Simulation summary

DD-RSH-CAM gives Ca at the Si position (Ca_{Si}) in silicon carbodiimide nitride (Aea2) (remark: a further charge may be stable) a minimum stable charge q_min of -2 e.